We ran r2SCAN + SOC on Cs2MnCl4 in P2_1/m, #11 and found that its orbital moments (spins along [0.96 0 1], Mn) is 0.005 μB and its orbital moments (spins along b, Mn) is 0.005 μB.